Calculated properties

| Crystal | Case | Theory | Remark | Fermi contact coupling A_iso of ¹⁷O [MHz] | ¹⁷O hyperfine coupling Axx (smallest-magnitude principal value) [MHz] | Oxygen-17 principal hyperfine parameter A of intermediate magnitude [MHz] | ¹⁷O hyperfine coupling Azz (largest-magnitude principal value) [MHz] |
|---|---|---|---|---|---|---|---|
| InGaZnO4 (amorphous, low density, 5.24 g/cm³) | O atom (neighbours Zn at 1.90 Å (which has 4 O), In at 2.03 Å (5 O), In at 2.12 Å (3 O); 3.9 Å from the defect) at an O vacancy holding one H (charge 0; as H on metal; the missing O was bonded to 2 Ga and 1 Zn; nearest metals Ga at 1.8 Å, Ga at 1.8 Å, In at 3.0 Å, Zn at 3.1 Å and Zn at 4.0 Å) | HSE06 on r2SCAN geometries | not checked against measurements; a learned potential made the glass; this form is never the stable one in HSE06 | -60.5 | -48.9 | -49.6 | -83.1 |
| amorphous In-Ga-Zn-O (In:Ga:Zn = 10:1:1) | O atom (neighbours Ga at 1.90 Å (which has 4 O), Zn at 2.03 Å (5 O), In at 2.20 Å (3 O), In at 2.29 Å (5 O); 4.51 Å from the defect) at an O vacancy holding one H (charge 0; as H on metal; the missing O was bonded to 3 In and 1 Ga; nearest metals Ga at 1.8 Å, In at 2.3 Å, In at 2.5 Å, In at 2.8 Å and In at 3.5 Å) | HSE06 on r2SCAN geometries | not checked against measurements; a learned potential made the glass; it may ionize in a larger cell; this form is never the stable one in HSE06 | -50.3 | -39.5 | -39.5 | -71.8 |
| non-crystalline Ga-Zn oxide of metal composition Ga:Zn = 1:1 | O atom (neighbours Ga at 1.90 Å (which has 4 O), Zn at 1.99 Å (4 O), Zn at 2.00 Å (4 O), Zn at 2.04 Å (3 O); 3.24 Å from the defect) at an O vacancy with one H 2.5 Å away (charge 0; as H on metal; the missing O was bonded to 1 Ga and 2 Zn; the metals nearest to the vacant site are Ga at 1.6 Å, Zn at 1.7 Å, Zn at 2.3 Å, Ga at 3.2 Å and Ga at 3.4 Å) | LAK on r2SCAN geometries | not checked against measurements; a learned potential made the glass; this form is never the stable one in HSE06 | -30.3 | -22.2 | -22.4 | -46.4 |
| non-crystalline Ga-Zn oxide of metal composition Ga:Zn = 2:1 | O atom (neighbours Ga at 1.86 Å (which has 4 O), Ga at 1.98 Å (5 O), Ga at 2.00 Å (4 O), Ga at 2.14 Å (4 O); 3.1 Å from the defect) at an O vacancy (charge +1; the missing O was bonded to 2 Ga and 1 Zn; nearest metals Ga at 1.7 Å, Zn at 2.3 Å, Ga at 3.1 Å, Ga at 3.3 Å and Ga at 3.4 Å) | LAK on r2SCAN geometries | not checked against measurements; a learned potential made the glass; it may ionize in a larger cell; this form is never the stable one in HSE06 | -70.1 | -61.4 | -61.6 | -87.2 |
| non-crystalline In-Ga oxide of metal composition In:Ga = 1:2 | O atom (neighbours Ga at 1.83 Å (which has 4 O), Ga at 1.84 Å (4 O), In at 2.16 Å (4 O); 3.11 Å from the defect) at an O vacancy holding one H (charge 0; as H on metal; the missing O was bonded to 1 In and 2 Ga; nearest metals Ga at 1.7 Å, In at 2.1 Å, Ga at 2.4 Å, In at 3.0 Å and Ga at 3.6 Å) | HSE06 on r2SCAN geometries | not checked against measurements; a learned potential made the glass; it may ionize in a larger cell; this form is never the stable one in HSE06 | -56.6 | -49.6 | -49.7 | -70.4 |
| amorphous In-Ga-Zn-O (In:Ga:Zn = 1:1:2) | O atom (neighbours Ga at 1.87 Å (which has 4 O), Zn at 1.95 Å (4 O), In at 2.11 Å (3 O); 3.5 Å from the defect) at an O vacancy holding one H (charge 0; as H on metal; the missing O was bonded to 1 In, 1 Ga and 2 Zn; nearest metals In at 1.6 Å, Zn at 2.3 Å, Zn at 2.4 Å, Ga at 2.4 Å and Ga at 3.5 Å) | HSE06 on r2SCAN geometries | not checked against measurements; a learned potential made the glass; this form is never the stable one in HSE06 | -68.1 | -54.2 | -54.6 | -95.5 |
| amorphous In-Ga-Zn oxide (In:Ga:Zn = 1:3:2) | O atom (neighbours Ga at 1.81 Å (which has 4 O), Ga at 1.82 Å (3 O); 3.04 Å from the defect) at an O vacancy with one H 3.6 Å away (charge 0; as H on metal; the missing O was bonded to 1 Ga and 3 Zn; the metals nearest to the vacant site are Zn at 1.4 Å, Ga at 1.8 Å, Ga at 3.2 Å, Zn at 3.4 Å and Ga at 3.6 Å) | HSE06 on r2SCAN geometries | not checked against measurements; a learned potential made the glass; this form is never the stable one in HSE06 | -11.7 | -1.5 | -2.0 | -31.8 |